According to r²SCAN+rVV10, HfO2 in the tetragonal P42/nmc structure with K replacing 6.25% of the cations, charge-balanced by vacancies on 4.69% of the O sites (stress-free, one quasi-random Hf30K2O61 cell) (remark: the tetragonal cell is distorted, and is tetragonal only on average; the cell is held, and may deform if free) has a mean Z* of K of 1.21 e, a mean Z* of Hf of 5.16 e and a mean Z* of O of -2.58 e.